r2SCAN meta-GGA run on HfTaO3N (Amm2), (0 1 0) surface plane finished: specific surface energy = 1.27 J m-2
DFT (PBEsol) run on ordered Hf0.5Zr0.5Al3 (P4/mmm), (0 0 1) surface plane finished: specific surface energy = 1.90 J m-2
r2SCAN meta-GGA run on zirconium oxide (Zr3O2) (R-3c), (0001) surface plane finished: specific surface energy = 1.76 J m-2
r2SCAN meta-GGA run on gamma-TeO2 (P2_12_12_1), (1 1 0) surface plane finished: specific surface energy = 0.35 J m-2
r2SCAN+rVV10 run on strontium aluminum antimonide (Sr5Al2Sb6) (Pbam), (1 1 0) surface plane finished: specific surface energy = 0.68 J m-2
r2SCAN meta-GGA run on SiBCP (R3m), (01-15) surface plane (remark: may be polar) finished: specific surface energy = 2.47 J m-2
r2SCAN meta-GGA run on Zn5Ga16O2N18 (Cm), (1 0 0) surface plane (remark: may be polar) finished: specific surface energy = 0.91 J m-2
r2SCAN meta-GGA run on CuB3SeS3 (Immm), (1 0 1) surface plane finished: specific surface energy = 0.13 J m-2